DFT results

Calculations on hexagonal iron palladium (P63/mmc, no. 194) (ε_biax = +1% in the (0001) plane) with PBE yield a magnetic moment of 1.6 μB/atom. In the lab, unstrained FePd (disordered fcc, Fm-3m) shows a saturation moment per atom of 1.5 μB (298 K, atomically disordered).

Calculations on V2SSe3 (P3m1) with PBE+D3(BJ) yield a magnetic moment of 0.3 μB/atom.

With PBEsol, we obtain for orthorhombic MnCoPdNi (Pmm2, no. 25) a magnetic moment of 1.5 μB/atom.

With r2SCAN, we obtain for trigonal CdCo2O3 (P3m1, no. 156) (at 16 GPa) a magnetic moment of 1.0 μB/atom.

With PBEsol, we obtain for tetragonal Sr2TiMnO6 (P4/mmm, no. 123) (ε_[110] = +1.2%, uniaxial) (remark: not the ground state) a magnetic moment of 0.3 μB/atom.

With PBEsol, we obtain for orthorhombic CoZrN2Cl (F222, no. 22) (ε_biax = +1.2% in the (001) plane) a magnetic moment of 0.0 μB/atom.

With HSE06, we obtain for cubic bismuth ferrite (Pm-3m, no. 221) a magnetic moment of 1.0 μB/atom. When BiFeO3 (perovskite) is measured, the saturation moment per atom is 0.01 μB (in a saturating field, 5 K, weak ferromagnetism of canted antiferromagnet, epitaxial film, SQUID magnetometry).

Calculations on PtCrO2 (C2/m) (+2.4% uniaxial strain along [001]) with PBEsol yield a magnetic moment of 0.0 μB/atom.

Calculations on hexagonal Ti3Co3Ge2Si (P-6, no. 174) (ε_biax = +1.5% in the (10-10) plane) with PBEsol yield a magnetic moment of 0.0 μB/atom.

Calculations on orthorhombic PtCo5Si3 (Amm2, no. 38) (at the lattice parameters of PtPd5Si3) with r2SCAN (remark: doubtful: the cell isn't fully relaxed) yield a magnetic moment of 0.8 μB/atom.

With WC, we obtain for monoclinic CoPt3Ni2 (P2/m, no. 10) a magnetic moment of 0.7 μB/atom.

With PBEsol, we obtain for WCr3O8 (Cmmm) (-0.8% biaxial strain in the (001) plane) a magnetic moment of 0.7 μB/atom.